Simulation summary

Within r2SCAN, TaNbRu2Co2 [Imm2] is found to have a DOS near E_F (about ±0.2 eV) of 1.276 states/eV per atom.
Eu2AgCuAs2 [P-6m2] (on the lattice of Eu2AgCuP2) was studied in PBE (remark: doubtful), where its DOS near E_F (about ±0.2 eV) equals 0.154 states/eV per atom and its spin polarisation in the vicinity of the Fermi level equals 77.73 %.
LiNbNCl [P-6m2] (+0.8% biaxial strain parallel to (0001)) was studied in r²SCAN+D3(BJ), where its DOS near E_F (about ±0.2 eV) equals 0.505 states/eV per atom, its E(ε) − E(0) equals 1.863 meV per atom and its average in-plane stress (tensile positive) equals 2.931 GPa.
Hf2NiCu [Amm2] (+1% biaxial strain parallel to (001)) was studied in PBE, where its DOS near E_F (about ±0.2 eV) equals 0.973 states/eV per atom, its mean magnitude of the group velocity on the Fermi surface equals 2.251 10⁵ m/s, its E(ε) − E(0) equals 2.022 meV per atom and its average in-plane stress (tensile positive) equals 1.836 GPa.
Within PBEsol, TaTiO4 [Cmmm] is found to have a DOS near E_F (about ±0.2 eV) of 0.539 states/eV per atom, a spin polarisation in the vicinity of the Fermi level of 37.78 % and a maximum atom-resolved spin moment of 0.394 Bohr magnetons.
ScCu2 [I4/mmm] (+1.6% biaxial strain parallel to (001)) was studied in PBE+rVV10L, where its DOS near E_F (about ±0.2 eV) equals 0.391 states/eV per atom, its mean magnitude of the group velocity on the Fermi surface equals 5.041 10⁵ m/s, its E(ε) − E(0) equals 3.242 meV per atom and its average in-plane stress (tensile positive) equals 2.344 GPa.
PtNiSi2 [Pmn21] (+3% uniaxial strain along [010]) was studied in PBEsol, where its DOS near E_F (about ±0.2 eV) equals 0.287 states/eV per atom, its E(ε) − E(0) equals 6.718 meV per atom and its uniaxial stress (tension positive) equals 4.633 GPa.
NbSiC2 [P6_3mc] was studied in TPSS, where its DOS near E_F (about ±0.2 eV) equals 0.404 states/eV per atom.
Within PBEsol, TiMoSi2 [Pmm2] is found to have a DOS near E_F (about ±0.2 eV) of 0.451 states/eV per atom and a mean magnitude of the group velocity on the Fermi surface of 5.250 10⁵ m/s.
Within LDA (VWN), TiHfCN [P3m1] is found to have a DOS near E_F (about ±0.2 eV) of 0.570 states/eV per atom and a mean magnitude of the group velocity on the Fermi surface of 3.181 10⁵ m/s.
Within LDA, ZrReS4 [P-6m2] (at 2 GPa) is found to have a DOS near E_F (about ±0.2 eV) of 0.599 states/eV per atom.
Within WC, H2TaNbSe6 [Fm-3m] (at 4 GPa) is found to have a DOS near E_F (about ±0.2 eV) of 0.907 states/eV per atom.
NiCuAl2 [P-6m2] was studied in PBEsol, where its DOS near E_F (about ±0.2 eV) equals 0.389 states/eV per atom.
Within RPBE, W2TiGeSi5 [I4mm] is found to have a DOS near E_F (about ±0.2 eV) of 0.234 states/eV per atom.
Within TPSS, HfMoN2 [P4/nmm] is found to have a DOS near E_F (about ±0.2 eV) of 0.626 states/eV per atom.
Fe3NiB2 [Fmm2] (under +3.6% shear between [100] and [010]) was studied in PBEsol, where its DOS near E_F (about ±0.2 eV) equals 0.749 states/eV per atom, its spin polarisation in the vicinity of the Fermi level equals -17.71 %, its maximum atom-resolved spin moment equals 1.966 Bohr magnetons, its E(ε) − E(0) equals 4.881 meV per atom and its shear stress component equals 5.013 GPa.